{"formula": "HfTiAu", "sg": "P4/nmm", "xc": "LDA", "electronic density of states near the Fermi level (within about 0.2 eV) [states/eV per atom]": 0.453}
{"formula": "WSc2B6", "sg": "P6/mmm, no. 191", "xc": "OFR2", "electronic density of states near the Fermi level (within about 0.2 eV) [states/eV per atom]": 0.119}
{"formula": "moncheite (PtTe2)", "xc": "TPSS", "electronic density of states near the Fermi level (within about 0.2 eV) [states/eV per atom]": 0.421, "⟨vF⟩ [10⁵ m/s]": 5.443}
{"formula": "Ag3Ti2Hf", "sg": "P4/mmm, no. 123", "xc": "r2SCAN", "electronic density of states near the Fermi level (within about 0.2 eV) [states/eV per atom]": 1.198}